Computed values

SrMoO3 in I4/mcm; vdW-DF2; energy of formation -2.8 eV per atom [experiment: SrMoO3 (Pm-3m): formation enthalpy -306 kcal/mol (298 K)]
GeSiC3 in Imm2; DFT (r2SCAN); energy of formation 0.5 eV per atom
RuN3O3Cl in P63mc; DFT-LDA (remark: doubtful: it includes the strain energy of another functional's geometry); energy of formation -0.4 eV per atom
ordered In0.5Ga0.5Sb in P3m1; vdW-DF2; energy of formation -0.1 eV per atom